[PET-OMat-S (machine-learned potential)] Ba2Al7Ge (space group P-4m2, no. 115): C44 = 32.47 GPa, VRH Poisson's ratio = 0.281, polycrystalline P-wave velocity = 4.789 km/s, speed of sound (shear waves, polycrystal) = 2.645 km/s, Debye temperature ΘD from the average sound velocity = 304.9 K
[PET-OMat-S (machine-learned potential)] BeHg3S2Te2 (space group R3m, no. 160): C44 = 12.56 GPa, VRH Poisson's ratio = 0.340, polycrystalline P-wave velocity = 3.014 km/s, speed of sound (shear waves, polycrystal) = 1.483 km/s, Debye temperature ΘD from the average sound velocity = 163.0 K